formula; symmetry; method; remark; formation energy from the elements [eV per atom]; observed
C5NbTa2V2; Imm2; PET-OMAD-S (machine-learned potential); -; -0.58; -
Ge2PbSn; R3m; SCAN; doubtful: it includes the strain energy of another functional's geometry; 0.13; -
PtS2Se2Ti; P2/m; PBE+D3(BJ); -; -0.75; -
LiCo6B4; P-6m2; MACE-MPA-0 (machine-learned potential); -; -0.19; -
O4Pd2Si; Fd-3m; MS2; doubtful: it includes the strain energy of another functional's geometry; -1.07; -
BaCdF2Cl2; R-3m; PBEsol; doubtful: it includes the strain energy of another functional's geometry; -2.05; -
GaAlP2; P-4m2; LDA; -; -0.50; -
Ta3Cu; Pm-3m; r²SCAN; -; 0.17; -
CGe2SnZr2; P3m1; optB86b-vdW; -; 0.14; -
tetragonal HfO3Sr; -; PBE; doubtful: it includes the strain energy of another functional's geometry; -3.40; HfO3Sr (monoclinic): formation enthalpy = -1783.6 kJ/mol (298 K)
Ag2CaHfSn4; P4/mmm; PET-OMAD-S (machine-learned potential); -; -0.31; -
BGaNSb; P3m1; r2SCAN+rVV10; -; 0.04; -